crystal, system, theory, "distance from the K atom to its nearest neighbour, O (charge +1) [Å]", displacement of the K atom from the lattice site (charge +1) [Å], "distance from the K atom to its nearest neighbour, O (charge -1) [Å]", displacement of the K atom from the lattice site (charge -1) [Å], "distance from the K atom to its nearest neighbour, O (charge -3) [Å]", displacement of the K atom from the lattice site (charge -3) [Å]
paratellurite (TeO2), potassium-for-tellurium substitution, DD-RSH-CAM, 2.49, 0.54, 2.50, 0.64, 2.53, 0.68